First-principles data

formula; space group; system; method; calculated smallest direct gap [eV]
HfCs2F4Br2; C2/m; ε_biax = +1% in the (001) plane; r2SCAN meta-GGA; 5.661
C18H16Cl2N4Pd; P-1; pressure: 0.5 GPa; EV93; 2.604